Computed values

[HSE06+D3(BJ)] 4Ha-niobium diselenide, niobium-site tin (site 1 of 3), 1 in 16 (remark: doubtful: the cells may differ in a second way, such as a distortion that only some of them made, so their differences needn't come from the stated change): ΔE_sub = 3.48 eV
[MACE-MPA-0 (machine-learned potential)] BaIrGaO₆ (barium iridium gallium oxide) (P312): E_form = -1.62 eV per atom
[r2SCAN+rVV10] Y3Sn7 (Cmmm): electronic DOS in a window of about ±0.2 eV centered on the Fermi energy = 0.363 states/eV per atom
[r2SCAN] Cs₂Po₅ (001) (C2/m), 5.3 Å film: CBM depth below vacuum = 2.61 eV
[PBEsol] CdSnSb₂ (cadmium tin antimonide), slab model of the (110) surface, about 14 Å thick, with Bi for the outermost Sb: ionization potential (IP) = 4.39 eV
[r2SCAN+SOC] SnGe4Se2Te3 (R3m) (remark: doubtful: it includes the strain energy of another functional's geometry): E_form = -0.10 eV per atom
[PBEsol] Ta₄C₂N (112̄0) (R3̄m), 6.2 Å film: WF = 3.85 eV
[PBEsol] WPt12Cu3 (P4/mmm): electronic DOS in a window of about ±0.4 eV centered on the Fermi energy = 0.848 states/eV per atom, arithmetic mean of the Voigt and Reuss shear moduli = 91.98 GPa, Young's modulus (Voigt–Reuss–Hill average) = 247.7 GPa, C11 = 358.3 GPa, C12 = 219.6 GPa, C13 = 229.4 GPa
[HISS] SrCrMn₂F₈ (strontium chromium manganese fluoride) (Cmmm) (remark: not the ground state): net spin moment = 1.17 μB/atom
[SevenNet-0 (machine-learned potential)] NaGaAs (sodium gallium arsenide) (C2/m), neutral gallium on the arsenic site, 36-atom cell, from the pure elements: formation energy = 1.09 eV
[r2SCAN] potassium hexafluoroplatinate(V) (KPtF₆) (R3̄m), (112̄0)-oriented surface, 11.4 Å film: surface energy per unit area = 0.13 J m⁻²
[PBEsol+DMFT] InFeF3 (Pm-3m), Hg substituting for In, 1 in 8: largest local d moment surviving at long times in the paramagnet = 3.912 μB, instantaneous d-shell moment (maximum over sites) = 3.923 μB
[HSE06] WMo9 (P4/mmm) (remark: doubtful): electronic DOS in a window of about ±0.2 eV centered on the Fermi energy = 0.461 states/eV per atom
[LAK] TiNb2WAl12 (Cmm2), neutral C interstitial, 48-atom cell: electronic DOS in a window of about ±0.4 eV centered on the Fermi energy = 0.191 states/eV per atom
[PET-OMat-S (machine-learned potential)] Au-Cu-In-Sn compound Au₂Cu₃InSn₆ (R3̄): C44 = 15.43 GPa, Voigt-Reuss-Hill Poisson ratio ν_VRH = 0.410, polycrystalline P-wave velocity = 2.935 km/s, transverse elastic wave velocity in the polycrystal = 1.147 km/s, elastic Debye temperature θD = 137.4 K
[r2SCAN] Co-Al-Cu compound Co₃AlCu₃ (Cm): electronic DOS in a window of about ±0.4 eV centered on the Fermi energy = 0.552 states/eV per atom, near-EF spin polarization = -49.43 %, largest single-site spin moment (m_max) = 1.996 μB